First-principles data

[PBEsol on HSE06 geometries] gallium arsenide (GaAs), tellurium–vacancy complex (Te(As)–Vac(Ga)), charge 0, spin 1, about C3v symmetry, nucleus: As with 3 Ga at 2.44 to 2.46 Å, with the most spin, mean of 3 alike (remark: the ground state is unsure; probably depends on the cell's size; rough, as it's sensitive to the k-mesh): ⁷⁵As NQCC = 18.6 MHz